## alpha-Al₂O₃ (R3̄c), interstitial aluminum (Alᵢ), charge -2, spin 1/2, about C3 symmetry, nucleus: Al with 3 O at 1.89 Å, part of the defect and with the most spin
DD-PBE0 on HSE06 geometries results
remark: the state is in doubt
²⁷Al nuclear quadrupole coupling constant (NQCC): -31.8 MHz
site spin magnetisation (Voronoi-cell integration): 0.328 electrons